Computed values

hybrid DFT (HSE06) run on CaLa2O4 in Fd-3m finished: calculated least direct gap = 5.35 eV, calculated band gap with spin-orbit coupling = 5.24 eV
DFT (r2SCAN) run on Zn2InPN4 in Pmn21 finished: bulk modulus = 180 GPa
DFT (r2SCAN) run on trigonal RbTlMo2O8 in P-3m1, No. 164 finished: electron density of states mass = 17 m_e, effective density of conduction states at 300 K = 1.7e+21 per cm³, distance to the next conduction band = 1.14 eV, hole mass = 4.6 m_e, hole density of states mass = 14 m_e, effective density of valence states at 300 K = 1.3e+21 per cm³
r²SCAN+rVV10 run on GeVTe6 in C2/m finished: volume = 29.4 Å³ per atom
r²SCAN+rVV10 run on monoclinic Ca6AsP2Cl3 in C2/m, No. 12 finished: electron mass (at 3° from a) = 0.47 m_e, electron mass (along b) = 0.48 m_e, electron mass (at 3° from the normal to the ab plane) = 0.50 m_e
DFT (r2SCAN) run on tetragonal Fe2TiSn in P4/mmm, No. 123 finished: states at Fermi level with spin-orbit coupling = 0.56 per eV per atom
r²SCAN+rVV10 run on C13H12BrN3O4 in Cc finished: mean Bader charge (C) = 0.36 e, mean Bader charge (H) = 0.09 e, mean Bader charge (O) = -0.85 e, mean Bader charge (N) = -0.75 e, mean Bader charge (Br) = -0.08 e
DFT (r2SCAN) run on Ba4ScRu3O12 in R-3m finished: volume = 13.9 Å³ per atom
DFT (r2SCAN) run on monoclinic barium disilicate in C2/c, No. 15 finished: electron mass (at 24° from the normal to the ab plane) = 0.48 m_e, electron mass (along b) = 0.49 m_e, electron mass (at 24° from a) = 0.51 m_e
r²SCAN shifted to the HSE06 gap run on monoclinic LiCa2IO6 in P21/c, No. 14 finished: refractive index at 589 nm (at 18° from c) = 1.84, refractive index at 589 nm (along b) = 1.85, refractive index at 589 nm (at 16° from a) = 1.85
r²SCAN+rVV10 run on In3Te in Pmmn finished: nearest neighbours (In–In) = 3.15 Å, nearest neighbours (In–Te) = 3.16 Å
r²SCAN+rVV10 shifted to the HSE06 gap run on monoclinic CsBiMgSe3 in P21/m, No. 11 finished: refractive index at long wavelengths = 2.55, electronic permittivity = 6.50, refractive index at 589 nm = 2.86, birefringence at long wavelengths = 0.265, birefringence at 589 nm = 0.448, onset of direct absorption at 1 per μm = 2.55 eV